We ran PBEsol on rescaled r2SCAN geometries (VASP) on La on Au's site at the intrinsic stacking fault on (111) in Au (Fm-3m) (relative to its site in the bulk) (remark: not checked against measurements) and found that its relative energy of the site with local hexagonal stacking at a distance of 1.2 Å from the middle of the fault is -0.103 eV and its site energy ΔE in a cubic (ABC) stacking environment, 3.6 Å from the central plane of the planar defect is -0.043 eV.